Simulation summary

- LiNi(SO<sub>4</sub>)F (lithium nickel fluorosulfate) in P-1, #2: r2SCAN+U bulk modulus 73 GPa
- GaCr<sub>2</sub> in P-3m1, #164: r2SCAN+rVV10 largest atomic moment 2.60 μB, magnetisation 0.00 T, size of the spin polarisation at Fermi level 0.00 %, lead of parallel spins over the best other order -286 meV per magnetic atom
- CrScBa<sub>2</sub>N<sub>4</sub> in P-1, #2: r2SCAN formation energy -1.21 eV per atom
- Bi4OTe3IF3 in Cm: r2SCAN+rVV10 volume 25.6 Å³ per atom
- TiO<sub>4</sub>C in C2, #5: r2SCAN+rVV10 volume 12.9 Å³ per atom
- Co<sub>5</sub>Ta<sub>3</sub>B<sub>2</sub> in P4/mbm, #127: r2SCAN magnetic moment 0.00 μB per atom
- VCuO<sub>3</sub> in R3c, #161: r2SCAN+U volume 10.0 Å³ per atom
- Mn3Co3Ga2 in Pmmm, (112) surface: r2SCAN work function 4.54 eV
- Tc<sub>4</sub>Mn<sub>3</sub>CaO<sub>12</sub> in Im-3, #204: r2SCAN+U, by a search for non-collinear orders net moment with spins free to turn 10.32 μB per formula unit
- BeNiSi in Pnma, #62: r2SCAN calculated band gap 0.00 eV
- CrCu<sub>2</sub>O<sub>5</sub> in C2/c, #15: HSE06 volume 11.6 Å³ per atom
- MnAg<sub>2</sub>BaO<sub>6</sub> in P4/nmm, #129: r2SCAN calculated band gap 0.00 eV
- Y2NiSnSe6 in P21/c: r2SCAN+rVV10 density 6.12 g/cm³, energy above competing phases 53 meV/atom, cohesive energy 4.58 eV/atom
- Pt<sub>2</sub>SiAs in P2<sub>1</sub>/m, #11: r2SCAN formation energy -0.52 eV per atom
- Hf<sub>3</sub>InN<sub>5</sub> in P6<sub>3</sub>/mmc, #194: r2SCAN formation energy -1.22 eV per atom
- W2CrCu3 in P4mm: r2SCAN volume 13.5 Å³ per atom